First-principles data

| crystal | space group | system | method | remark | result |
|---|---|---|---|---|---|
| ZnSe | - | nickel on the zinc site (Ni(Zn)) | r2SCAN with HSE06 band edges | this method missed its lab check on levels | E_ZPL (hole capture, initial charge -1) 1.84 eV; relaxation energy E_rel (hole capture, initial charge -1) 0.20 eV; average phonon energy for hole capture in charge state -1 21 meV; Huang–Rhys factor S (lower bound, hole capture, q = -1) 9.2; classical nonradiative hole-trapping barrier (defect charge -1 before capture) 3.42 eV; emission bandwidth at 300 K for hole capture by a center of charge -1 0.24 eV |
| MoSi₂ | I4/mmm | unsupported (101) film with a thickness of 2.96 nm, made, 30-atomic-layer slab, both surfaces Si-terminated, unrelaxed spacing of 0.99 Å to the subsurface Mo layer, T = 300 K, transport along [11̄1̄] | PBEsol on rescaled r2SCAN geometries | not checked against measurements | conductance per unit width in the ballistic limit 8.79 G₀/nm; area-normalized ballistic conductance 0.230 ×10¹⁵ S/m²; (G_bal/A)/(G_bal/A)_bulk 1.48; electrical conductivity normalized to the bulk value for the same constant relaxation time 0.814 |
| TeCl⁺ formation via neutral loss of NH₂ from TeCl(NH₂)⁺ in the gas phase | - | - | ωB97M-V//ωB97X-D3(BJ) | not checked against measurements | dissociation energy at 0 K 2.86 eV |
| C₂H₆ on N-terminated ε-TaN(101̄1) | - | - | detailed balance with unit sticking on optB88-vdW//rev-vdW-DF2 | the same calculation in rev-vdW-DF2 missed its lab check on binding energies | common logarithm of the desorption rate coefficient k_des in s⁻¹ at 200 °C 9.2; common logarithm of the desorption rate coefficient k_des in s⁻¹ at 300 °C 10.2; common logarithm of the desorption rate coefficient k_des in s⁻¹ at 400 °C 10.8 |
| bare Ru(0001) | - | reaction Ru(chd)(CO)3 → Ru(chd)(CO)2* + CO* (Ru(chd)(CO)3 = tricarbonyl(1,3-cyclohexadiene)ruthenium) at a full inhibitor layer of ethanol (bound by EtOH → C2H5O* + ½ H2; 5.7 per nm²), less one molecule per cell,, 1.57 nm² cell | rev-vdW-DF2//r2SCAN+rVV10 | not checked against measurements; the inhibitors move aside, over an unknown barrier; the top may be a constrained point on the way into the layer | apparent activation energy relative to the separated reactants 0.65 eV; inhibitor-induced shift in transition-state energy (inhibited minus uninhibited surface, each at its best site) 4.09 eV |
| V_O defect in the interface region of Si₄O₅N₂ on Si(001) | - | 0.8 Å into the amorphous Si4O5N2 from interface 1, total charge 0, reaction: among the atoms of Si-Si + H2, a step that breaks H-H and forms Si-H and Si-H | r2SCAN + harmonic transition-state theory | one path at one site in one model; a more direct path may be much lower; only H's modes are counted; no tunnelling; not checked against measurements | hydrogen-to-deuterium isotope effect on the forward reaction rate at 125 °C 2.3; hydrogen-to-deuterium isotope effect on the forward reaction rate at 400 °C 2.1; kr,H/kr,D at 125 °C 2.6; kr,H/kr,D at 400 °C 1.9 |
| aqueous wet-etch step in which H₃PO₄ breaks the Si-Br bond of Si(SiH₃)₃-Br (a cluster model for silicon previously etched with a halogen) | - | 3 additional explicit H₂O, etchant at 1 mol L⁻¹, associative reaction path | PBE0-D3(BJ)/SMD//B3LYP-D4 | this method missed its lab check; rough, as its top isn't a saddle | ΔG‡ at 25 °C (maximum rise in G from the reactants or any prior minimum) 54.2 kJ mol⁻¹; lg(k/s⁻¹) per bond from Eyring theory at 25 °C and c(etchant) = 1 mol/L 3.3 |
| reactant complex of the gas-phase abstraction Ru(CH3)Cp(CO)2 + OH → Ru(CH2)Cp(CO)2 + H2O | - | S = 1/2 | PBE0-D3(BJ)//ωB97X-D3(BJ) | not checked against measurements | relative enthalpy ΔH at 298 K (isolated reactants taken as zero) -12.4 kJ mol⁻¹ |
| MgO | - | hydrogen on the oxygen site (H(O)), charge state +1, free-carrier scattering neglected, defect concentration 1 × 10²⁰ cm⁻³ | HSE06 (partly with r2SCAN force constants) + T-matrix and Boltzmann transport | the same calculation in r2SCAN missed its lab check on dopants that give free carriers | phonon thermal conductivity at 300 K with the defect's mass mismatch but unchanged force constants 54.2 W/m·K |
| α-cristobalite SiO₂(101) surface with 4.9 single silanol groups per nm² | - | N atom (in C9H24N3Zr; bonded to 2 C and Zr; one of 3 alike) of the adsorbed product of the step O-H* + Zr(NEtMe)4 → O-Zr(NEtMe)3* + HNEtMe, at a coverage of 0.61/nm² | r2SCAN ΔSCF on r2SCAN+rVV10 geometries | not checked against measurements; the product may have lower forms | N 1s BE shift (ref. N bonded to 2 C and Zr in TEMAZ gas) 0.26 eV; initial-state part of the N 1s shift (relative to N bonded to 2 C and Zr in gaseous Zr(NEtMe)4) 0.71 eV; final-state (screening) part of the N 1s shift (relative to N bonded to 2 C and Zr in gaseous Zr(NEtMe)4) -0.45 eV |
| lone copper adatom at a B step on Cu(111) whose edge has titanium in every second site | - | - | transition-state theory on PBEsol | the same calculation in r2SCAN+rVV10 missed its lab check on barriers; the added element's arrangement is assumed | per-path rate constant for interlayer hopping down the step at 25 °C 16000 s⁻¹; per-path rate constant for interlayer hopping down the step at 100 °C 730000 s⁻¹; per-path rate constant for interlayer hopping down the step at 250 °C 5.5e+07 s⁻¹; per-path rate constant for interlayer hopping down the step at 400 °C 6.1e+08 s⁻¹ |
| D513 Ni2Al3(11-20) / 7 atomic planes of Ta-terminated rock-salt TaN(111) / D513 Ni2Al3(11-20) junction | - | stacking listed from the bottom, 4:16:4 coincidence supercell, up to 2.1% strain, close-packed rows aligned | r2SCAN | an idealized interface | interlayer spacing at the TaN/top Ni₂Al₃ interface 2.19 angstrom; minimum N-Al distance at the interface between the TaN and the upper Ni₂Al₃ 3.53 angstrom; minimum N-Ni distance at the interface between the TaN and the upper Ni₂Al₃ 3.32 angstrom; minimum Ta-Al distance at the interface between the TaN and the upper Ni₂Al₃ 2.64 angstrom; minimum Ta-Ni distance at the interface between the TaN and the upper Ni₂Al₃ 2.51 angstrom |